First-principles data

substitutional phosphorus impurity at the amorphous-Co0.50Si0.50-on-Si contact (sample 2, atomic plane 1, Si site 1, first shell of 1 Co and 3 Si) / r2SCAN (VASP, relaxed) / segregation energy relative to the bulk -0.92 eV / ΔΦ_Bn -0.200 eV / ΔV (doped − undoped) 0.102 Å^3
oxygen on Pd(111), after 30 L of O2 at 200 K / r2SCAN (VASP) / adsorption energy of the last-adsorbed oxygen atoms -1.59 eV / adsorption energy averaged over all adsorbed O atoms -1.55 eV
N migration along O-Si⁴⁺-O in a-SiO2 under +4.5% strain (model A, around site 59, Si-O-Si angles 133° and 174°) / hybrid DFT (HSE06) / defect formation energy E_form, taking the atom in crystalline silicon as the reference 2.55 eV / final-state energy relative to the initial state of the hop 1.16 eV
oxygen on -3%-strained Ru_ML/Au(111) / the mean of r2SCAN and BEEF-vdW / O adsorption energy at 1/4 ML coverage -3.70 eV / work function change at 1/4 ML -0.10 eV / swap energy of the two topmost layers of the oxygen-covered surface 1.1 eV per atom
Σ3(111) GB in Cu with interstitial C at site 3 in a 2× supercell / r2SCAN (CP2K, on a learned potential's structure, mesh ang: 28, transmission mesh ang: 130) / RA product 0.612 fΩ m²
chemisorbed O on 1 ML of Rh on Os-covered Pt(111) strained by +2% / the mean of r2SCAN and BEEF-vdW / O adsorption energy at 1/4 ML coverage -1.95 eV / differential adsorption energy of oxygen on going from 1/4 to 1/2 monolayer -1.53 eV / oxygen adsorption energy for the coverage step from 1/2 to 1 ML -0.87 eV / work function change at 1/4 ML 0.71 eV / perpendicular O–substrate stretch at θ = 1/4 ML 419 cm^-1 / swap energy of the two topmost layers of the oxygen-covered surface -0.091 eV per atom
O2 on a monolayer of Rh on Pt(111), bare / BEEF-vdW (VASP, free layers: 2, k points: 12, layers: 4) / O2 dissociation barrier height 0.00 eV / O2 dissociative chemisorption energy -4.33 eV / work function of the surface before the arrival of O2 5.39 eV
substitutional Ga on Si site 2 of plane 3, with 4 Si nearest neighbors, in sample 1 of an amorphous Ti0.50Si0.50 contact to Si / DFT (r2SCAN) / ΔV (doped − undoped) -0.325 Å^3 / residual ΔE after dopant removal 0.00049 eV / magnitude of the volume change remaining once the dopant is removed 0.17 Å^3
a (10-13) grain boundary in Ru with C in hole 1 and C in hole 3 / LDA (CP2K, on a learned potential's structure, mesh ang: 28, transmission mesh ang: 130) / RA product 0.618 fΩ m²
a Σ19(331) grain boundary in Cu / DFT (r2SCAN) / grain-boundary energy γ_GB 0.92 J m-2 / excess volume 0.262 Å
a (10-11) grain boundary in Ru with S in hole 1 and O in hole 3 / r2SCAN (our DFT code, on a learned potential's structure) / RA product 1.411 fΩ m²
oxygen on a monolayer of Pd on Ir on Rh(111) at +1% strain / RPA (VASP, free layers: 2, layers: 4) / O adsorption energy at 1/4 ML coverage -1.19 eV